Calculated properties

* single Mo adatom on Co(0001) with Ta in a quarter of its top layer: r²SCAN+rVV10 (remark: not checked against measurements; the added element's arrangement is assumed) surface migration energy by the hopping mechanism, easiest direction 0.944 eV, E_a (exchange mechanism, adatom with surface atom) 1.408 eV
* Ru (0001), bare, reaction Hf(NMe2)4 → C8H23HfN4* + H* (by C-H scission; Hf(NMe2)4 = tetrakis(dimethylamido)hafnium) at a full inhibitor layer of butylamine (bound by BuNH2 → C4H10N* + ½ H2; 2.5 per nm²), 1.57 nm² cell, gas at 10 Pa: transition-state theory on rev-vdW-DF2//r²SCAN+rVV10 (remark: not checked against measurements; with estimated vibrations) log10 of the surface reaction rate constant relative to the adsorbed state, k in s⁻¹, T = 250 °C -1.1
* cubic AuAl2 (gold dialuminide) (Fm-3m), C bound to the Al vacancy, C next to 4 Al and 1 Au, host Au displaced off the lattice sites: r²SCAN lowest of the three local vibrational mode energies of C (host atoms fixed) 43 meV, ħω_2 of C in the frozen host (ω_1 ≤ ω_2 ≤ ω_3) 60 meV, highest vibrational mode energy ħω of C (host atoms fixed) 60 meV
* aqueous cleavage of the Si-Si bond of SiH3-SiH3 (a cluster model of silicon) by HF with HCl, 3 further explicit waters, etchant at 1 mol/L, its parts already together, direct path with no adduct: PBE0-D3(BJ)/SMD//B3LYP-D4 (remark: this method missed its lab check; the change with temperature is unreliable) base-10 logarithm of the per-bond Eyring rate in s⁻¹ at 80 °C and a pre-associated etchant concentration of 1 mol L⁻¹ -5.5
* zinc-blende Ge0.5Si0.5, nickel interstitial defect, ordered model, neutral, 1e20 defects/cm³: r²SCAN + T-matrix and Boltzmann transport (remark: this method missed its lab check; the real, disordered material conducts heat much less well; rough, as an atom is too loosely held to be harmonic) LTC at room temperature with the defect modelled as massless and altering only the interatomic force constants 85.1 W m⁻¹ K⁻¹
* rutile TiO2 supercell (8 formula units) with 1 La and 1 V substituting for Ti atoms, lowest arrangement found, stress-free, space group P1: r²SCAN+rVV10 (remark: not checked against measurements; the rutile cell is partly reconstructed) O weight at the valence band maximum (VBM) 0.98, fraction of Ti character at the bottom of the conduction band 0.49, fraction of V character at the bottom of the conduction band 0.42, fraction of O character at the bottom of the conduction band 0.09
* hydroxylated wurtzite ZnO(0001), with 5.6 bridging OH per nm², surface Zn atom (bonded to 4 O; 1.3 Å below the adsorbate-free surface's top heavy atom; one of 2 alike) beside reacted acetylacetone (enol) (split into C5H7O2 (on Zn) and H (on O)), coverage 0.92 per nm²: PBEsol ΔSCF on r²SCAN+rVV10 geometries (remark: the slab has an unscreened polarization field; the slab's own field lowers the top's lines by roughly 0.2 eV against the substrate's; its calibration, in a metal, may not carry over; other products may be lower) binding energy E_b of the zinc 2p3/2 level with respect to the vacuum level of the surface without adsorbates (calibrated to one measured line) 1024.47 eV
* amorphous HfO2 between Pt(111) electrodes, Hf atom (bonded to 7 O at 2.06 to 2.76 Å; 4.0 Å into the amorphous HfO2 from the electrode's outer plane) in a stack: LAK ΔSCF on r²SCAN geometries (remark: atoms' shifts narrowly missed their lab check; one small model of the interface; the stack has a lower, rebuilt form; the oxide's binding energies are probably too high) Hf 4f XPS binding energy difference (solid vs. Fermi level minus gas-phase HfF4 vs. vacuum level) -9.15 eV
* amorphous indium gallium oxide with an atomic In:Ga ratio of 1:5, H atom (neighbours Ga at 1.96 Å (which has 4 O); nearest O at 2.62 and 2.63 Å; H at 0.884 Å) at an O vacancy holding two H (charge +1; as H2; the missing O was bonded to 3 Ga; nearest metals Ga at 2.2 Å, Ga at 2.2 Å, Ga at 2.5 Å, In at 3.5 Å and Ga at 3.7 Å): LAK on r²SCAN geometries (remark: a learned potential made the glass; it may ionize in a larger cell; this form is never the stable one in HSE06) l = 0 component of the spin population in the atom's PAW augmentation sphere 0.041 electrons
* Ru(EtCp)2 adsorbed on bare Cu(111), coverage 0.67 per nm², intact: vdW-DF2 (remark: the same calculation in r2SCAN+rVV10 missed its lab check) adsorption energy, defined as E(adsorbate/surface) − E(surface) − E(free adsorbate) -0.63 eV
* amorphous In-Ga-Zn oxide (In:Ga:Zn = 1:2:1), O atom (bonded to 1 In, 1 Ga and 1 Zn; to 2 In, 1 Ga and 1 Zn without the defect; 3.72 Å from the defect) at an O vacancy holding one H (charge +1; as H on metal; the missing O was bonded to 1 In and 2 Ga; nearest metals Ga at 1.9 Å, In at 2.0 Å, Ga at 2.9 Å, In at 3.1 Å and Zn at 3.3 Å): r²SCAN (remark: not checked against measurements; a learned potential made the glass; includes a lasting rearrangement of the glass; without the cell's charged background, about 0.2 eV higher per unit of positive charge; with the core hole its sign may differ) initial-state oxygen 1s core-electron binding energy minus its mean value in the film without defects -0.15 eV, initial-state O 1s core-level binding energy shift relative to the same atom in the defect-free structure -0.14 eV
* Si(100)-(2×1):Cl with Cl–Si–Si–Cl dimers, surface Si atom (bonded to 3 Si, and to N of the adsorbate; 2.0 Å below the adsorbate-free surface's top heavy atom) beside intact adsorbed imidazole, coverage 0.85 per nm²: HSE06 ΔSCF on r²SCAN+rVV10 geometries (remark: a bond of the surface opens) binding energy E_b of the silicon 2p3/2 level with respect to the vacuum level of the surface without adsorbates (calibrated to one measured line) 106.10 eV, Si 2p3/2 core-level shift with respect to the substrate line 1.03 eV
* aqueous-phase reaction between HF and GeH3(GeH3) forming GeH3F and GeH4, undissociated molecules at 1 mol/L in pure water, no explicit solvent: DLPNO-CCSD(T)/CBS//B3LYP-D4 plus ωB97M-V/SMD solvation (remark: checked against only a few measurements; the continuum hydrates HF too weakly) Gibbs free energy of reaction at 25 °C -18.4 kJ mol⁻¹
* amorphous InGaZnO4, O atom (bonded to 2 Ga and 2 Zn; 2.43 Å from the defect) at interstitial H (charge -1; as H on metal; nearest metals Zn at 1.7 Å, Ga at 1.8 Å, Zn at 2.7 Å, Ga at 2.9 Å and Zn at 3.0 Å): HSE06 on r²SCAN geometries (remark: such values missed their lab check; a learned potential made the glass; usually not the lowest form at this charge) C_Q (e²qQ/h) of ¹⁷O -3.79 MHz
* the reaction SiH3CH3* → SiH2CH3* + H* on Si-terminated NbSi2(10-12): harmonic transition-state theory on optB88-vdW//rev-vdW-DF2 (remark: the same calculation in rev-vdW-DF2 missed its lab check on barriers) log10 of the forward rate coefficient in s⁻¹ at 200 °C 12.9, log10 of the forward rate coefficient in s⁻¹ at 300 °C 13.0, log10 of the forward rate coefficient in s⁻¹ at 400 °C 13.0, log10 of the site-normalized backward rate constant in s⁻¹ at unit coverages, 300 °C 7.7, base-10 logarithm of the reactive sticking coefficient at 300 °C 0.0
* monoclinic HfO2(010) between TiN(001) electrodes, Hf atom (bonded to 5 O at 1.95 to 2.41 Å and 1 N at 2.19 Å; 3.2 Å from the defect's centre; 2.3 Å into the monoclinic HfO2(010) from the electrode's outer plane) at an O vacancy (4.2 Å into the monoclinic HfO2(010) from the electrode's outer plane) in a stack: LAK ΔSCF on r²SCAN geometries (remark: atoms' shifts narrowly missed their lab check; one small model of the interface; the stack has a lower, rebuilt form; atoms move off their sites; without the defect, a final state screened by an electron from the metal, up to 1 eV under the poorly screened one; a final state screened by an electron from the metal, up to 1 eV under the poorly screened one; the frozen core made Hf's shifts 21% too large in test molecules) Hf 4f core-level shift relative to the same atom in the defect-free structure -0.16 eV
* N in place of one Ti atom 2.2 Å below the TiN(100) surface, N relaxes off the site: BEEF-vdW on rescaled rev-vdW-DF2 geometries (remark: the same calculation in rev-vdW-DF2 missed its lab check on pure metals; reference state: run without spin, though it may be magnetic) ΔE_seg (this site minus the equivalent site at 4.2 Å depth) -2.46 eV
* amorphous Ga2O3, O atom (bonded to 3 Ga; 2.54 Å from the defect) at interstitial H (charge +1; as a hydroxyl; nearest metals Ga at 2.4 Å, Ga at 2.5 Å, Ga at 2.6 Å, Ga at 2.6 Å and Ga at 2.7 Å): r²SCAN (remark: such values missed their lab check; a learned potential made the glass) C_Q (e²qQ/h) of ¹⁷O 4.55 MHz, EFG asymmetry parameter η 0.68
* orthorhombic IrIn3 intermetallic (Pnma), r2SCAN structure, axes c < a < b: PBEsol specific Sharvin conductance, (001) plane 0.376 ×10¹⁵ S/m², specific Sharvin conductance, (100) plane 0.365 ×10¹⁵ S/m², specific Sharvin conductance, (010) plane 0.378 ×10¹⁵ S/m², specific Sharvin conductance, (110) plane 0.345 ×10¹⁵ S/m², specific Sharvin conductance, (101) plane 0.360 ×10¹⁵ S/m², specific Sharvin conductance, (011) plane 0.363 ×10¹⁵ S/m²
* gaseous Al(iBu)Cl2, name: dichloro(isobutyl)aluminium: binary-encounter-Bethe (BEB) theory on Hartree-Fock orbitals with an ωB97M-V threshold (remark: not checked against measurements) electron collisional ionisation rate coefficient in a Maxwellian plasma with kT_e = 2 eV 2.7e-16 m³/s, electron collisional ionisation rate coefficient in a Maxwellian plasma with kT_e = 3 eV 2.8e-15 m³/s, electron collisional ionisation rate coefficient in a Maxwellian plasma with kT_e = 5 eV 2.1e-14 m³/s, electron collisional ionisation rate coefficient in a Maxwellian plasma with kT_e = 10 eV 1.2e-13 m³/s
* reaction Ru(dmbd)(CO)* → Ru(CO)* + dmbd* on Ru/Si-terminated CsCl-type RuSi(110), dmbd: 2,3-dimethylbutadiene: optB88-vdW//rev-vdW-DF2 (remark: the same calculation in rev-vdW-DF2 missed its lab check) activation energy (E_a) relative to the adsorbed reactant state 1.79 eV
* gaseous FeO2, name: iron dioxide: ωB97M-V//ωB97X-D3(BJ) (remark: a ground state's spin is unsure) ground-state multiplicity 5
* non-crystalline In–Ga–Zn oxide with [In]:[Ga]:[Zn] = 1:3:6, In atom (bonded to 5 O; 3.29 Å from the defect) at interstitial H (charge -1; as H on metal; nearest metals Ga at 1.6 Å, Ga at 2.3 Å, Zn at 2.6 Å, Zn at 3.1 Å and Zn at 3.3 Å): r²SCAN (remark: such values missed their lab check, which had only other elements; a learned potential made the glass; usually not the lowest form at this charge) ¹¹⁵In NMR quadrupolar coupling parameter C_Q 183 MHz, EFG asymmetry parameter η 0.68
* the Σ3 (112)[1-10] symmetric tilt grain boundary in fcc Al: r²SCAN (remark: not checked against measurements) W_sep (work of separation) 1.65 J/m^2
* H2S adsorbate on hydroxylated monoclinic HfO2(-111) with surface densities of 2.3 nm⁻² terminal OH, 2.3 nm⁻² bridging OH and 2.3 nm⁻² H2O, coverage 0.76 per nm², reacted: split into SH (on Hf) and H (on O), 1 S-H bond opened: rev-vdW-DF2//r²SCAN+rVV10 (remark: not checked against measurements; other products may be lower) energy change on reactive adsorption of the gas-phase molecule (negative if exothermic) -0.58 eV
* an O vacancy near the interface of amorphous Al2O3 on amorphous InGaZn4O7, 3.7 Å into the amorphous InGaZn4O7 from interface 1, at a site bonded to 1 In + 3 Zn: HISS (remark: one site in one model; not converged with the cell's size; a lower structure may be missing; the same calculation in HSE06 missed its lab check) effective U for charge state +1 -1.12 eV
* the reaction SiF2N(CH3)2* → SiFN(CH3)2* + F* on Si-terminated hexagonal MoSi2(10-11): rev-vdW-DF2 (remark: not checked against measurements) energy of reaction with all species adsorbed separately 0.07 eV
* anatase TiO2 with 1 Be for Ti and 2 F for O in 16 formula units, lowest arrangement found, stress-free: HSE06 on r²SCAN+rVV10 geometries (remark: the same calculation in r2SCAN+rVV10 missed its lab check; the rutile cell is partly reconstructed; the rutile cell can't hold a distortion that may lower it; these methods wrongly put other TiO2 phases below rutile) total energy referenced to the rutile polymorph -55.5 meV per formula unit
* the gas-phase dissociation MoO2F → MoOF + O: CCSD(T)//ωB97X-D3(BJ) (remark: not checked against measurements; some of this molecule's thresholds have a large triples correction) D_0 6.33 eV
* the Σ17 (223)[1-10] symmetric tilt grain boundary in fluorite NiSi2: PBEsol + Landauer transport (remark: the same calculation in r2SCAN missed its lab check on pure metals' clean boundaries; a lower structure may exist; may depend on the cell's size) area-normalized resistance 3.09 fΩ m², mean reflection coefficient for electrons 65.2 %, Landauer conductance per unit cross-sectional area 0.2113 ×10¹⁵ S/m²
* SrRu2As2 (I4/mmm), r2SCAN structure: r²SCAN + SOC product of bulk resistivity and electron mean free path for current along a, with constant mean free path 22.6 ×10⁻¹⁶ Ω m², c-axis ρ₀λ figure of merit in the constant-mean-free-path approximation 23.7 ×10⁻¹⁶ Ω m², ρ_0λ from the directionally averaged conductivity in the constant-mean-free-path approximation 23.0 ×10⁻¹⁶ Ω m²
* an O vacancy near the interface of orthorhombic Hf0.5Zr0.5O2(100) on amorphous Al2O3, 0.0 Å into the amorphous Al2O3 from interface 1, at a site bonded to 2 Al + 1 Hf + 1 Zr: HSE06 (remark: one site in one model; this method missed its lab check) isotropic hyperfine coupling constant A_iso of the 91Zr nucleus with the most spin density, charge state -1 60.9 MHz